Compound  Symmetry  System  Method  Result
SiSn<sub>3</sub>  P-4m2  -3% isotropic strain within the (100) plane  GGA-PBE  calculated band gap 0.00 eV
CuS<sub>2</sub>Zn  P-4m2  -  SevenNet-l3i5 (machine-learned potential)  volume 18.9 Å³ per atom
Al<sub>4</sub>AsP<sub>2</sub>Sb  Pmm2  under 1.5 GPa  HSE06@PBE  calculated minimum direct energy gap 1.314 eV
Cu<sub>2</sub>NiO<sub>4</sub>  Imma  -1% isotropic strain within the (001) plane  GGA-PBE  electronic DOS in a window of about ±0.4 eV centered on the Fermi energy 0.666 states/eV per atom; elastic strain energy 0.882 meV/atom; mean biaxial stress (tension positive) -1.515 GPa